Simulation summary

With transition-state theory on rev-vdW-DF2//r2SCAN+rVV10 (no better than guessing on published processes), we obtain for the initial uptake of tetrakis(dimethylamido)hafnium after the inhibitor aniline (100 Pa; a layer with a one-molecule gap in each cell wherever it stays) on clean W(110) vs. amorphous InGaZnO4 with 6.9 OH/nm² (partial pressure of the precursor: 10 Pa) (remark: this method missed its lab check on sticking probabilities; first steps on ideal surfaces, not a film's selectivity; one patch of a glass that a learned potential made; the slab has a lower form; this approach missed its lab check on selectivity; uptake on InGaZnO4 may be too low; uptake on W(110) may be too high) a log10 of the uptake rate on W(110) over that on InGaZnO4 (150 °C) of 13.5.